Calculations on ordered PtI₀.₅Br₁.₅ (space group P1) with DD-RSH-CAM yield a calculated smallest direct gap of 3.015 eV.